First-principles data

r2SCAN predicts that V2RhPt8 (space group C2/m) has a magnitude of m_s(V) with SOC of 1.06 Bohr magnetons, a magnitude of m_s(Rh) with SOC of 0.18 Bohr magnetons and a net spin moment with SOC of 1.72 μB per formula unit.

r2SCAN predicts that CePtCd (space group P-62m) has a magnitude of m_s(Ce) with SOC of 0.95 Bohr magnetons and a net spin moment with SOC of 1.10 μB per formula unit.

r2SCAN+U predicts that SrPuO2Br (space group P2_1/m) has a magnitude of m_s(Pu) with SOC of 4.01 Bohr magnetons.

r2SCAN gives Co2Ta9Se6 (space group P-62m) a magnitude of m_s(Co) with SOC of 0.85 Bohr magnetons.

r2SCAN predicts that FeTh2S5 (space group C2/c) has a magnitude of m_s(Fe) with SOC of 3.39 Bohr magnetons.

r2SCAN predicts that Ba2ScOsO6 (space group Fm-3m) has a magnitude of m_s(Os) with SOC of 1.26 Bohr magnetons.

r2SCAN+U gives Ag3Cu2PuO6 (space group C2/m) a magnitude of m_s(Cu) with SOC of 0.64 Bohr magnetons, a magnitude of m_s(Pu) with SOC of 2.69 Bohr magnetons and a magnitude of m_s(O) with SOC of 0.15 Bohr magnetons.

r2SCAN predicts that Ac3MnRe2N8 (space group P-3m1) has a magnitude of m_s(Mn) with SOC of 3.84 Bohr magnetons and a net spin moment with SOC of 4.01 μB per formula unit.

r2SCAN predicts that NbFeSn2 (space group I4mm) has a magnitude of m_s(Fe) with SOC of 2.27 Bohr magnetons.

r2SCAN predicts that Mg2Fe3Sb (space group R-3m) has a magnitude of m_s(Fe) with SOC of 2.69 Bohr magnetons.

r2SCAN+rVV10 predicts that KCuIrBr6 (space group C2) has a magnitude of m_s(Cu) with SOC of 0.47 Bohr magnetons and a net spin moment with SOC of 0.97 μB per formula unit.

r2SCAN+rVV10 gives CrTe3 (space group P-1) a magnitude of m_s(Cr) with SOC of 3.01 Bohr magnetons.